Simulation summary

Crystal, Space group, Functional, Remark, Energy relative to the Pccn structure [meV/atom]
Sb₂O₃ (diantimony trioxide), P2₁/c, r2SCAN+rVV10, doubtful: it includes the strain energy of another functional's geometry, 27.44